aqueous Ge-H bond breaking on germanium (Ge(GeH$_{3}$)(OH)$_{2}$-H cluster) with HF as the etching species, with 3 extra explicit water molecules and 1 M etchant, via an associative route | r²SCAN-D4/SMD//B3LYP-D4 (remark: this method missed its lab check; the change with temperature is unreliable; ωB97M-V's barriers for Ge and SiGe are far above those from measured etch rates) | log10 of the per-bond transition state theory rate in s⁻¹ at 80 °C in 1 M etchant: -2.4